DFT results

| formula | case | theory | remark | quadrupole coupling eQVzz/h of ⁷³Ge [MHz] | net spin on the atom (in its Voronoi cell) [electrons] |
|---|---|---|---|---|---|
| hexagonal germanium(IV) oxide | (F_O–V_O) defect complex, charge 0, spin 1/2, about C1 symmetry, nucleus: Ge with 3 O at 1.78 to 1.79 Å, with the most spin | PBEsol on HSE06 geometries | this charge is never the stable one | 21.4 | 0.285 |